Calculated properties

crystal; space group; case; method; remark; result
Cd4ZnSTe4; Imm2; (100) surface, 6.7 Å film; GGA-PBEsol; doubtful: the cells may differ in a second way, such as a distortion that only some of them made, so their differences needn't come from the stated change; electron affinity χ 3.93 eV
Au1 Bi6 Pd3 Sb2(0001); R3̄; 4.0 Å film; GGA-PBEsol; doubtful: the cells may differ in a second way, such as a distortion that only some of them made, so their differences needn't come from the stated change; work function φ 3.95 eV
Ba2 Pt3; C2/c; neutral missing Pt atom (v_Pt) (site 2 of 2), 30-atom cell, Ba-rich; PET-OMAD-S (machine-learned potential); -; defect formation energy 0.51 eV
Bi2 I2 S1 Te1; Pm; 2D slab, 2 layers; HSE06+D3; doubtful; electron affinity χ 4.97 eV